Calculated properties

With r2SCAN+U, we obtain for MnAsO4·H2O [C2/c] an incompressibility of 63 GPa. With DFT (r2SCAN), we obtain for ErMn$_2$ [P6$_3$/mmc] an incompressibility of 58 GPa. Calculations on Sr$_5$(PO$_4$)$_3$Cl [P6$_3$/m] with DFT (r2SCAN) yield an incompressibility of 76 GPa. With DFT (r2SCAN), we obtain for monoclinic CuF$_2$ [P2$_1$/c] an incompressibility of 84 GPa. Calculations on La2Mo2O7 [I41/a] with r2SCAN+U yield an incompressibility of 183 GPa. With DFT (r2SCAN), we obtain for Sr4Ge5Si2 [P2/m] an incompressibility of 49 GPa. Calculations on Zr$_2$TiCu [P4/mmm] with DFT (r2SCAN) yield an incompressibility of 112 GPa. Calculations on Sc2RuZn [P4/mmm] with DFT (r2SCAN) yield an incompressibility of 106 GPa. Calculations on LiAuI$_4$ [P2$_1$/c] with r2SCAN+rVV10 yield an incompressibility of 17 GPa. With DFT (r2SCAN), we obtain for Mn4FeZnN2 [P-6m2] an incompressibility of 107 GPa. With DFT (r2SCAN), we obtain for Sc$_3$Pt$_2$Ga$_4$ [C2/m] an incompressibility of 122 GPa. With DFT (r2SCAN), we obtain for Ca$_2$Pt$_2$Ag [Immm] an incompressibility of 86 GPa.